r²SCAN+rVV10 gives YPSe₂S₂ (P-1) a convex hull distance ΔE_hull of 5 meV per atom, an atomisation energy per atom of 4.35 eV/atom and a crystal density of 3.80 g/cm³.

r²SCAN+rVV10 predicts that Ag₂CdSiTe₂Se₂ (C2) has a convex hull distance ΔE_hull of 60 meV per atom, an atomisation energy per atom of 3.15 eV/atom, a crystal density of 5.73 g/cm³ and a formation enthalpy with spin-orbit coupling of -0.283 eV/atom.

r2SCAN predicts that InP₃O₉ (Cc) has a convex hull distance ΔE_hull of 0.0 meV per atom, an atomisation energy per atom of 5.20 eV/atom and a crystal density of 3.37 g/cm³. Measurements on it find a density of 3.44 g/cm³ (monoclinic, calculated from lattice parameters).

r2SCAN predicts that bismuth titanium ruthenium oxide (BiTiRuO₆) (P312) has a convex hull distance ΔE_hull of 0.0 meV per atom, an atomisation energy per atom of 5.27 eV/atom, a crystal density of 6.63 g/cm³ and a formation enthalpy with spin-orbit coupling of -1.848 eV/atom.